Within r²SCAN, Sb at the Ge position (Sb_Ge) (site 2 of 4) in trigonal SnGe2Se2Te in P3m1, trigonal (1 in every 12 substituted) is found to have an energy of substitution of 0.64 eV.